Computed values

crystal & symmetry & system & method & remark & surface energy [J m⁻²] \\
\hline
Hf2 N6 Sc1 Zr3 & C2/m & (010) surface plane, film thickness 14.4 Å & SOGGA & doubtful: it includes the strain energy of another functional's geometry & 3.24 \\
Co2 Hf2 In1 & P4/mbm & (100) surface plane, film thickness 3.5 Å & DFT-PBEsol & - & 1.96 \\
Al1 Lu1 Si1 & Cmcm & (110) surface plane, film thickness 14.7 Å & DFT-r2SCAN & - & 1.57 \\
In5 Pt1 & I4/mcm & (110) surface plane, film thickness 10.5 Å & vdW-DF-C09 & doubtful: it includes the strain energy of another functional's geometry & 0.81 \\
Fe1 Pt2 Zn1 & P4/mmm & (110) surface plane, film thickness 5.9 Å & WC & doubtful: it includes the strain energy of another functional's geometry & 2.26 \\
C1 N1 Zr4 & I4$_{1}$md & (110) surface plane, film thickness 5.4 Å & DFT-r2SCAN & - & 2.33 \\
alpha-VIr & Cmmm & (100) surface plane, film thickness 5.8 Å & r2SCAN+SOC & - & 3.27 \\
Au3 Pd7 & C2/m & (110) surface plane, film thickness 7.6 Å & DFT-PBEsol & - & 1.82 \\